With r2SCAN ΔSCF, we obtain for a Pt atom (bonded to 1 N at 2.04 Å and 7 Pt at 2.66 to 2.96 Å; bonded to the added N; in the electrode's outer plane) at interstitial N (1.2 Å outside the electrode's outer plane) in a stack of monoclinic HfO2(010) between Pt(111) electrodes (remark: atoms' shifts narrowly missed their lab check; one small model of the interface) a Pt 4f core-level shift relative to the mean binding energy inside the defect-free electrode of 0.60 eV.